formula & space group & case & theory & remark & result \\
\hline
trigonal NiSiTeO6 & P312 & - & r²SCAN+U & - & maximum local magnetic moment 1.76 Bohr magnetons; magnetisation μ_0M 0.00 T; magnetic energy difference ΔE = E_other − E_FM (lowest-energy other order) -5 meV per magnetic atom \\
Mg3Ni3MnO8 & R-3m & - & r²SCAN+U & without scattering by spins & a-axis lattice thermal conductivity κ_lat at 300 K (r2SCAN+U, phonon BTE) 12.03 W m⁻¹ K⁻¹; lattice thermal conductivity along the b axis at 300 K (BTE, r2SCAN+U) 12.03 W m⁻¹ K⁻¹; lattice thermal conductivity along the c axis at 300 K (BTE, r2SCAN+U) 15.53 W m⁻¹ K⁻¹; largest principal value of the r2SCAN+U BTE lattice thermal conductivity tensor at 300 K 15.53 W m⁻¹ K⁻¹; average κ_L at 300 K without isotope scattering (r2SCAN+U, phonon BTE) 13.50 W m⁻¹ K⁻¹ \\
orthorhombic In5Ni3Zn2Li5O15 & Imm2 & - & harmonic phonons (r²SCAN, with PBEsol+U's Born charges) & - & lowest optical phonon frequency ω_opt(Γ) in r2SCAN (< 0 if imaginary) 97 cm-1; maximum Γ-point phonon frequency ω_max (r²SCAN, no non-analytic term correction) 582 cm-1; softest cell-doubling zone-boundary phonon in r2SCAN (imaginary frequencies given as negative) 62 cm-1; r2SCAN most negative phonon frequency (0 if no imaginary modes) 0 cm-1; highest r2SCAN phonon frequency 661 cm-1; average phonon frequency (r2SCAN) 311 cm-1 \\
rhombohedral Nb2NaRbSe4 & R3m & - & HSE06 with spin-orbit coupling where it matters, over all directions & - & effective mass of electrons 0.84 m₀ \\
Zn3BeSe4 & P-43m & - & DFT-r2SCAN & - & magnetic moment 0.00 μ_B/atom \\
Li2HfPt2Ag & P4/mmm & - & DFT-PBEsol & - & bulk modulus K 112 GPa \\
tetragonal SnZn2GeAs4 & I-4 & - & DFT-r2SCAN & - & ρ 5.40 g cm⁻³; decomposition energy ΔE_d (compound minus competing phases) 6 meV per atom; cohesive energy E_c 2.93 eV/atom \\
orthorhombic WTiO4 & Cmcm & (131) slab & r²SCAN+rVV10 & - & surface energy 1.58 J m-2 \\